Simulation summary

reaction Sc(N(CH3)2)2* → Sc(N(CH3)2)* + N(CH3)2* on Sc/Si-terminated ScSi(010) (axes c < a < b) / optB88-vdW//rev-vdW-DF2 (remark: the same calculation in rev-vdW-DF2 missed its lab check; the saddle has no imaginary mode on a rigid slab) / reaction barrier measured from the adsorbed reactant: 1.13 eV
the reaction MoOCl3* → MoCl3* + O* on Mo(110) precovered with 14.3 Al per nm², 1.12 nm² cell / rev-vdW-DF2 (remark: this method missed its lab check on clean surfaces' barriers; it may split as it lands; further bonds break past the saddle) / reaction barrier measured from the adsorbed reactant: 0.30 eV
decomposition of adsorbed Al(CH3CH(CH2)CH3)(Me-amd) to adsorbed Al(Me-amd) and adsorbed CH3CH(CH2)CH3 on the Al/Ru-terminated (110) surface of RuAl, Me-amd: N,N'-dimethylacetamidinate / RPBE//rev-vdW-DF2 (remark: the top lies below the separated reactants or products) / reaction barrier measured from the adsorbed reactant: -0.01 eV
reaction SiH4* → SiH3* + H* on Si-terminated C54-TiSi2(111) precovered with 3.9 (Cp) per nm², surface cell area 1.82 nm² / rev-vdW-DF2 (remark: this method missed its lab check on clean surfaces' barriers; the layer has a lower arrangement that the search missed; the saddle has no imaginary mode on a rigid slab; the barrier may be too low, as DFT didn't follow the whole path) / reaction barrier measured from the adsorbed reactant: 0.73 eV / ETS relative to the gas-phase reactant: 0.46 eV
elementary step SiH3CH3* → SiH2CH3* + H* on the Ni/Si-terminated NiSi(111) surface precovered by 1.9 acac nm⁻², 1.54 nm² cell, acac: acetylacetonate / r2SCAN+rVV10//rev-vdW-DF2 (remark: the same calculation in rev-vdW-DF2 missed its lab check on clean surfaces' barriers) / reaction barrier measured from the adsorbed reactant: 0.21 eV / ETS − E(separately adsorbed products): 1.44 eV / ETS relative to the gas-phase reactant: -0.22 eV
CHCHCHCHCC* → CCHCHCHCC* + H* on Rh(100) / rev-vdW-DF2 (remark: this method missed its lab check) / reaction barrier measured from the adsorbed reactant: 0.63 eV
surface scission of the Co–CH3CH(CH3)NCHCNCH(CH3)CH3 bond, Co(CH3CH(CH3)NCHCNCH(CH3)CH3)* → Co* + CH3CH(CH3)NCHCNCH(CH3)CH3*, on CoSi2(110) with mixed Co/Si termination / optB88-vdW//rev-vdW-DF2 (remark: the same calculation in rev-vdW-DF2 missed its lab check; an earlier saddle may be higher) / reaction barrier measured from the adsorbed reactant: 0.20 eV
formation of ring-opened SiHN(C(CH3)(NCH3))(CH3)* from cyclo[C(CH3)(NCH3)N(CH3)SiH]* on Ni(111) / RPBE//rev-vdW-DF2 / reaction barrier measured from the adsorbed reactant: 0.39 eV
reaction Al(CH3CH(CH2)CH3)2(acac)* → Al(CH3CH(CH2)CH3)(acac)* + CH3CH(CH2)CH3* on Al-terminated NiAl(100), acac: acetylacetonate / RPBE//rev-vdW-DF2 / reaction barrier measured from the adsorbed reactant: 0.53 eV / ETS relative to the gas-phase reactant: -0.48 eV
reaction Ru(tmm)(CO)3* → Ru(tmm)(CO)2* + CO* on Ru(10-15) precovered with 8.9 O per nm², 1.69 nm² cell, tmm: trimethylenemethane / optB88-vdW//rev-vdW-DF2 (remark: the same calculation in rev-vdW-DF2 missed its lab check on clean surfaces' barriers; the layer rearranges into a higher form than its reference, and a lower one may exist; an adsorbed state may be short-lived; the layer has a lower arrangement that the search missed; the barrier may be far too high, as the path may not begin at the reactant's lowest pose; the search may have missed a lower arrangement of the layer) / reaction barrier measured from the adsorbed reactant: 0.43 eV
the reaction CH3CCH* → CH3CC* + H* on W(110) / r2SCAN+rVV10//rev-vdW-DF2 (remark: the same calculation in rev-vdW-DF2 missed its lab check) / reaction barrier measured from the adsorbed reactant: 1.20 eV / ETS relative to the gas-phase reactant: -3.71 eV
reaction Ir(MeCp)(chd)* → Ir(MeCp)* + chd* on Ir(211) precovered with 7.7 NH per nm², 1.82 nm² cell, chd: 1,3-cyclohexadiene / rev-vdW-DF2 (remark: this method missed its lab check on clean surfaces' barriers; an adsorbate's ring lies on the surface, and has nearly left its metal; the barrier may be far too high, as the path may not begin at the reactant's lowest pose; a lower path may have been missed; DFT didn't follow the whole path) / reaction barrier measured from the adsorbed reactant: 2.00 eV
reaction TiO(CH3CH(CH3)O)3* → Ti(CH3CH(CH3)O)3* + O* on N/Ti-terminated TiN(100) / optB88-vdW//rev-vdW-DF2 (remark: the same calculation in rev-vdW-DF2 missed its lab check) / reaction barrier measured from the adsorbed reactant: 2.50 eV
dissociation of adsorbed MoOBr3 into MoBr3* and O* on Si-terminated Mo5Si3(110) / RPBE//rev-vdW-DF2 / reaction barrier measured from the adsorbed reactant: 0.29 eV
CH2CHCH* → CHCHCH* + H* on Pt(111) / RPBE//rev-vdW-DF2 / reaction barrier measured from the adsorbed reactant: 0.92 eV
elementary step SiH2Br2* → SiH2Br* + Br* on the Si-terminated ZrSi2(021) surface, axes c < a < b / RPBE//rev-vdW-DF2 (remark: the saddle is mainly another motion than the bond's breaking; the reactant is unbound in this method, so this means little) / reaction barrier measured from the adsorbed reactant: 0.35 eV
surface reaction SiH3N(CH3)2* → SiH2N(CH3)2* + H* on silicon-terminated Mo3Si(110) precovered with 3.0 CO/nm², surface cell area 1.35 nm² / r2SCAN+rVV10//rev-vdW-DF2 (remark: the same calculation in rev-vdW-DF2 missed its lab check on clean surfaces' barriers) / reaction barrier measured from the adsorbed reactant: 0.17 eV / ETS relative to the gas-phase reactant: -2.32 eV / transition-state destabilisation relative to the clean surface, both energies referenced to the gas (positive = less stable): -0.02 eV
the reaction Rh(CH2CHCH2)(CO)2* → Rh(CH2CHCH)(CO)2* + H* on Al/Rh-terminated RhAl(110) precovered with 7.9 H per nm², 1.01 nm² cell / RPBE//rev-vdW-DF2 / reaction barrier measured from the adsorbed reactant: 2.01 eV / ETS relative to the gas-phase reactant: 1.38 eV / transition-state destabilisation relative to the clean surface, both energies referenced to the gas (positive = less stable): 1.51 eV
reaction Sc(acac)3* → Sc(CH3C(O)CHC(CH2)O)(acac)2* + H* on Al/Sc-terminated Al3Sc(111) precovered with 15.3 Al per nm², 2.03 nm² cell, acac: acetylacetonate / optB88-vdW//rev-vdW-DF2 (remark: the same calculation in rev-vdW-DF2 missed its lab check on clean surfaces' barriers; the surface itself rearranges; an adsorbed state may be short-lived; the layer rearranges into a higher form than its reference, and a lower one may exist) / reaction barrier measured from the adsorbed reactant: 1.04 eV
the reaction HfHCl2* → HfHCl* + Cl* on Hf/N-terminated HfN(100) / r2SCAN+rVV10//rev-vdW-DF2 (remark: the same calculation in rev-vdW-DF2 missed its lab check) / reaction barrier measured from the adsorbed reactant: 0.71 eV
cyclo[C(CH3)(SiCl2)CHCHCHCH]* → cyclo[C(CH3)(SiCl)CHCHCHCH]* + Cl* on the Si-terminated HfSi(210) surface (b < c < a setting) / RPBE//rev-vdW-DF2 (remark: the top lies below the separated reactants or products) / reaction barrier measured from the adsorbed reactant: -0.22 eV
the reaction AlCl2F* → AlCl2* + F* on Al-terminated D023-ZrAl3(110) / optB88-vdW//rev-vdW-DF2 (remark: the same calculation in rev-vdW-DF2 missed its lab check) / reaction barrier measured from the adsorbed reactant: 0.52 eV / ETS relative to the gas-phase reactant: -1.78 eV
surface reaction SiBrN(CH3)2_ads → SiN(CH3)2_ads + Br_ads on tetragonal MoSi2(110) terminated by both Mo and Si atoms / optB88-vdW//rev-vdW-DF2 (remark: the same calculation in rev-vdW-DF2 missed its lab check; the saddle has no imaginary mode on a rigid slab) / reaction barrier measured from the adsorbed reactant: 0.32 eV
elementary step Al(C2H5)2* → Al(C2H5)* + C2H5* over Al/Cu-terminated CuAl2(101) (θ phase) / RPBE//rev-vdW-DF2 / reaction barrier measured from the adsorbed reactant: 0.55 eV